{"compound": "CoFe", "space_group": "Pm-3m", "system": "(110) slab, 11.9 Å film", "method": "LDA", "average DOS within approximately ±0.2 eV of the Fermi level [states/eV per atom]": 0.728, "spin polarization near the Fermi level [%]": -54.24, "maximum local spin moment [Bohr magnetons]": 2.817}
{"compound": "GeSiTi", "space_group": "F222", "system": "(110) slab, 4.3 Å film", "method": "LDA", "average DOS within approximately ±0.2 eV of the Fermi level [states/eV per atom]": 0.553}
{"compound": "Cu (copper)", "system": "(110)-oriented film, about 9 Å thick", "method": "LDA", "average DOS within approximately ±0.2 eV of the Fermi level [states/eV per atom]": 0.283}
{"compound": "AgCu", "space_group": "C2/m", "system": "(001) surface, 12.9 Å film", "method": "r²SCAN", "average DOS within approximately ±0.2 eV of the Fermi level [states/eV per atom]": 0.308}
{"compound": "TiTaC2", "space_group": "R-3m", "system": "(11-20) surface, 7.7 Å film", "method": "PBE", "average DOS within approximately ±0.2 eV of the Fermi level [states/eV per atom]": 0.357}
{"compound": "Au₃Sc", "space_group": "P6₃/mmc", "system": "(0001) slab, 7.2 Å film", "method": "PBE", "remark": "doubtful", "average DOS within approximately ±0.2 eV of the Fermi level [states/eV per atom]": 0.661}
{"compound": "1T-titanium(IV) selenide", "space_group": "P-3m1", "system": "atomically thin sheet, 2 layers", "method": "LDA", "average DOS within approximately ±0.2 eV of the Fermi level [states/eV per atom]": 0.305}
{"compound": "yttrium hypocarbide electride", "system": "(11-20) slab, 7.1 Å film", "method": "LDA", "average DOS within approximately ±0.2 eV of the Fermi level [states/eV per atom]": 0.929}
{"compound": "MoTa", "space_group": "Cmmm", "method": "PBE", "average DOS within approximately ±0.2 eV of the Fermi level [states/eV per atom]": 0.671, "Fermi-surface average of v_F [10⁵ m/s]": 6.888}
{"compound": "S₄SnV", "space_group": "P2/m", "method": "LDA", "remark": "doubtful: the cell's symmetry or starting geometry may have kept it from a lower structure", "average DOS within approximately ±0.2 eV of the Fermi level [states/eV per atom]": 0.496, "spin polarization near the Fermi level [%]": 30.78}
{"compound": "CuNi₂Sn", "space_group": "Ama2", "method": "revPBE", "average DOS within approximately ±0.2 eV of the Fermi level [states/eV per atom]": 0.581}
{"compound": "HfN₃TiZr", "space_group": "Imm2", "system": "(010) slab, 4.4 Å film", "method": "PBE", "remark": "doubtful", "average DOS within approximately ±0.2 eV of the Fermi level [states/eV per atom]": 0.461}
{"compound": "Ge₂SbV", "space_group": "R3m", "system": "(11-20) slab, 5.4 Å film", "method": "PBEsol", "average DOS within approximately ±0.2 eV of the Fermi level [states/eV per atom]": 0.496}
{"compound": "TiCoNiAl", "space_group": "P4mm", "system": "(110) surface, 4.1 Å film", "method": "PBEsol", "average DOS within approximately ±0.2 eV of the Fermi level [states/eV per atom]": 0.801}
{"compound": "RuNiAl2", "space_group": "P4/mmm", "system": "(110) surface, 10.5 Å film", "method": "PBE", "average DOS within approximately ±0.2 eV of the Fermi level [states/eV per atom]": 0.520}
{"compound": "Al₃CuLa", "space_group": "I4mm", "system": "(100) slab, 6.5 Å film", "method": "PBEsol", "average DOS within approximately ±0.2 eV of the Fermi level [states/eV per atom]": 0.643}
{"compound": "CMoTi", "space_group": "P3m1", "system": "(11-20) slab, 7.5 Å film", "method": "PBEsol", "average DOS within approximately ±0.2 eV of the Fermi level [states/eV per atom]": 0.788}
{"compound": "ordered Ti₀.₅Zr₀.₅N", "space_group": "P4/mmm", "method": "optB88-vdW", "average DOS within approximately ±0.2 eV of the Fermi level [states/eV per atom]": 0.426, "Fermi-surface average of v_F [10⁵ m/s]": 7.124}
{"compound": "RuTi", "space_group": "Pm-3m", "system": "(110) surface, 12.8 Å film", "method": "PBEsol", "average DOS within approximately ±0.2 eV of the Fermi level [states/eV per atom]": 0.606}
{"compound": "Pt₂Si₃", "space_group": "P6₃/mmc", "method": "r²SCAN", "average DOS within approximately ±0.2 eV of the Fermi level [states/eV per atom]": 0.252}
{"compound": "pyrite-type palladium diarsenide", "system": "(001) slab, 12.0 Å film", "method": "optB88-vdW", "average DOS within approximately ±0.2 eV of the Fermi level [states/eV per atom]": 0.315}
{"compound": "Ge₂Si₂TaTi", "space_group": "C2", "method": "PBE", "average DOS within approximately ±0.2 eV of the Fermi level [states/eV per atom]": 0.283}
{"compound": "TaZrCu", "space_group": "I4mm", "system": "(100) surface, 4.3 Å film", "method": "PBEsol", "average DOS within approximately ±0.2 eV of the Fermi level [states/eV per atom]": 1.325}
{"compound": "Al₄CuPt", "space_group": "R-3m", "system": "(11-20) slab, 4.1 Å film", "method": "PBEsol", "average DOS within approximately ±0.2 eV of the Fermi level [states/eV per atom]": 0.619}
{"compound": "ordered Ta₀.₅Nb₀.₅C", "space_group": "P4/mmm", "method": "PBEsol", "average DOS within approximately ±0.2 eV of the Fermi level [states/eV per atom]": 0.335, "Fermi-surface average of v_F [10⁵ m/s]": 8.669, "G_VRH [GPa]": 242.8, "VRH Young's modulus [GPa]": 586.2, "stiffness matrix element C11 [GPa]": 637.9, "stiffness matrix element C12 [GPa]": 249.0}
{"compound": "SiTa", "space_group": "P6₃/mmc", "system": "(0001) slab, 9.8 Å film", "method": "LDA", "remark": "doubtful", "average DOS within approximately ±0.2 eV of the Fermi level [states/eV per atom]": 0.444}
{"compound": "ordered TiSi₀.₅Ge₀.₅", "space_group": "Pmn2₁", "system": "(100) slab, 9.2 Å film", "method": "PBEsol", "average DOS within approximately ±0.2 eV of the Fermi level [states/eV per atom]": 0.637}
{"compound": "C14 Al₂Hf", "system": "(10-10) slab, 9.0 Å film", "method": "PBEsol", "average DOS within approximately ±0.2 eV of the Fermi level [states/eV per atom]": 0.485}
{"compound": "WMo2", "space_group": "P-3m1", "method": "PBE", "average DOS within approximately ±0.2 eV of the Fermi level [states/eV per atom]": 0.557, "Fermi-surface average of v_F [10⁵ m/s]": 7.469}
{"compound": "ε-Ti2N", "space_group": "P42/mnm", "system": "(100) surface, 9.9 Å film", "method": "PBE", "average DOS within approximately ±0.2 eV of the Fermi level [states/eV per atom]": 1.064}
{"compound": "Au (gold)", "system": "(111)-oriented film, about 12 Å thick, with Ag for the outermost Au", "method": "PBE", "remark": "doubtful", "average DOS within approximately ±0.2 eV of the Fermi level [states/eV per atom]": 0.296}
{"compound": "Ge₆NbTa₂", "space_group": "C222", "system": "(001) slab, 20.4 Å film", "method": "r²SCAN", "average DOS within approximately ±0.2 eV of the Fermi level [states/eV per atom]": 0.533}